DFT results

* alpha-titanium tribromide, 2D sheet, 1 layer: LDA density of states within about 0.2 eV of the Fermi energy 0.750 states/eV per atom, spin polarization near the Fermi level 99.91 %, largest on-site spin moment 1.057 Bohr magnetons
* NbMoAs2 (space group P21/m, #11): LDA density of states within about 0.2 eV of the Fermi energy 0.578 states/eV per atom
* NiIrGe (space group P4/nmm, #129): PBEsol density of states within about 0.2 eV of the Fermi energy 0.889 states/eV per atom
* Pd (palladium), (111) thin film, about 11 Å thick, with Au for the outermost Pd: MS2 density of states within about 0.2 eV of the Fermi energy 1.107 states/eV per atom